DFT results

hexagonal Mo1 N1 (space group No. 194), +1.6% uniaxial strain along [11-20] by WC -> density of states N(E) averaged over approximately E_F ± 0.2 eV 0.387 states/eV per atom
rhombohedral C3 Ge5 Si2 (space group No. 160), +2.4% shear strain between [0001] and [11-20] by r²SCAN -> density of states N(E) averaged over approximately E_F ± 0.2 eV 0.162 states/eV per atom
Ga5PSb4 (space group P4/mmm), at 3 GPa by LDA (remark: doubtful) -> density of states N(E) averaged over approximately E_F ± 0.2 eV 0.434 states/eV per atom
rhombohedral Al1 B4 Sb5 (space group No. 160) by GGA-PBEsol -> density of states N(E) averaged over approximately E_F ± 0.2 eV 0.134 states/eV per atom
tetragonal H4 Li4 Sn1 (space group No. 87) by LDA -> density of states N(E) averaged over approximately E_F ± 0.2 eV 0.157 states/eV per atom
tetragonal Nb1 O4 Zr1 (space group No. 115), +1.5% biaxial strain in the (001) plane, other dimensions held by r²SCAN (remark: doubtful: the average over energy may be far from the value at the Fermi level itself, and can even change the other way) -> density of states N(E) averaged over approximately E_F ± 0.2 eV 0.647 states/eV per atom
monoclinic Pt1 Re1 S4 (space group No. 10), at 4 GPa by LDA (VWN) -> density of states N(E) averaged over approximately E_F ± 0.2 eV 0.526 states/eV per atom
BaAl4 (space group I4/mmm) by revPBE -> density of states N(E) averaged over approximately E_F ± 0.2 eV 0.264 states/eV per atom
HfAu (space group Pm-3m) by r²SCAN -> density of states N(E) averaged over approximately E_F ± 0.2 eV 1.200 states/eV per atom, average Fermi velocity 3.979 10⁵ m/s
cubic Co1 Mo1 Si1 (space group No. 216) by r²SCAN -> density of states N(E) averaged over approximately E_F ± 0.2 eV 0.997 states/eV per atom, average Fermi velocity 1.997 10⁵ m/s, spin polarization near E_F 84.84 %, largest atomic spin magnetic moment 0.490 μ_B
tetragonal Mn1 O6 Sr2 Ti1 (space group No. 123), +2.4% uniaxial strain along [110], other dimensions held by GGA-PBEsol (remark: not the ground state; doubtful) -> density of states N(E) averaged over approximately E_F ± 0.2 eV 0.122 states/eV per atom, spin polarization near E_F 93.54 %
monoclinic Au3 Cu2 Pd2 Si3 (space group No. 10), -1.6% uniaxial strain along [010] by GGA-PBE -> density of states N(E) averaged over approximately E_F ± 0.2 eV 0.288 states/eV per atom
L12 TiPt3 (space group Pm-3m) by LDA (remark: doubtful: the average over energy may be far from the value at the Fermi level itself, and can even change the other way) -> density of states N(E) averaged over approximately E_F ± 0.2 eV 0.423 states/eV per atom
monoclinic Bi4 F3 N3 (space group No. 12) by PBE+rVV10L (remark: doubtful) -> density of states N(E) averaged over approximately E_F ± 0.2 eV 0.024 states/eV per atom
Heusler Ni2MnSn (space group No. 225) by GGA-PBEsol -> density of states N(E) averaged over approximately E_F ± 0.2 eV 0.639 states/eV per atom, average Fermi velocity 4.523 10⁵ m/s, spin polarization near E_F -27.93 %, largest atomic spin magnetic moment 3.447 μ_B
trigonal Hf1 Se6 Ti1 Zr1 (space group No. 156) by LDA (remark: doubtful) -> density of states N(E) averaged over approximately E_F ± 0.2 eV 0.474 states/eV per atom
NbIr3 (space group Pm-3m) by LDA (VWN) -> density of states N(E) averaged over approximately E_F ± 0.2 eV 0.393 states/eV per atom, average Fermi velocity 6.128 10⁵ m/s
B33 ZrNi (space group Cmcm) by LDA -> density of states N(E) averaged over approximately E_F ± 0.2 eV 0.676 states/eV per atom, average Fermi velocity 3.138 10⁵ m/s
Pt2Si3 (space group P63/mmc) by LDA (remark: doubtful) -> density of states N(E) averaged over approximately E_F ± 0.2 eV 0.297 states/eV per atom
orthorhombic N4 Nb1 Ti2 V1 (space group No. 47) by GGA-PBEsol -> density of states N(E) averaged over approximately E_F ± 0.2 eV 0.548 states/eV per atom
C49 TiSi2 (space group No. 63), +4.5% shear strain between [100] and [010] by LDA -> density of states N(E) averaged over approximately E_F ± 0.2 eV 0.260 states/eV per atom, strain energy 10.84 meV per atom, stress in shear 5.635 GPa
orthorhombic Si1 Ti1 (space group No. 65) by LDA -> density of states N(E) averaged over approximately E_F ± 0.2 eV 0.550 states/eV per atom
A15 Nb3Si (space group No. 223) by GGA-PBE -> density of states N(E) averaged over approximately E_F ± 0.2 eV 1.346 states/eV per atom
monoclinic Ge5 Sn3 (space group No. 8) by GGA-PBEsol -> density of states N(E) averaged over approximately E_F ± 0.2 eV 0.157 states/eV per atom